DFT results

Within r2SCAN meta-GGA, an O atom (bonded to 3 In and 1 Ga; 3.88 Å from the defect) at interstitial H (charge +1; as a hydroxyl; nearest metals Zn at 2.3 Å, In at 2.4 Å, In at 2.6 Å, In at 2.7 Å and In at 3.5 Å) in amorphous In-Ga-Zn-O (In:Ga:Zn = 3:2:1) (remark: not checked against measurements; a learned potential made the glass; without the cell's charged background, about 0.2 eV higher per unit of positive charge; with the core hole its sign may differ) is found to have an initial-state O 1s core-level binding energy shift relative to the O average in the defect-free film of 0.08 eV and an initial-state O 1s core-level shift (CLS) from the same atom's binding energy in the pristine structure of 0.03 eV.